Computed values

Compound, Symmetry, System, Functional, "Seebeck coefficient with 10²¹ electrons per cm³ at 600 K, with scattering in proportion to the density of states [μV/K]", "Seebeck coefficient with 10²¹ holes per cm³ at 600 K, with scattering in proportion to the density of states [μV/K]"
NbLi3S4, P-43m, "temperature: 600, bands: hse06, doping: 21", "Boltzmann transport with scattering in proportion to the density of states (r2SCAN's bands fitted to HSE06's, with spin-orbit coupling)", -141, 150
MgK2H4, I4/mmm, "temperature: 600, bands: hse06, doping: 21", "Boltzmann transport with scattering in proportion to the density of states (r2SCAN's bands fitted to HSE06's, with spin-orbit coupling)", -23, 124
ScSeCl, P3m1, "temperature: 600, doping: 21", scattering in proportion to the density of states in r2SCAN with spin-orbit coupling, -187, 82
Ni3Rb2S4, Fmmm, "temperature: 600, doping: 21", scattering in proportion to the density of states in r2SCAN with spin-orbit coupling, -115, 127
double perovskite MoCaBa2O6, -, "temperature: 600, bands: hse06, doping: 21", "Boltzmann transport with scattering in proportion to the density of states (r2SCAN's bands fitted to HSE06's, with spin-orbit coupling)", -74, 210
marcasite-type FeSe2, Pnnm, "temperature: 600, doping: 21", scattering in proportion to the density of states in r2SCAN with spin-orbit coupling, -120, 19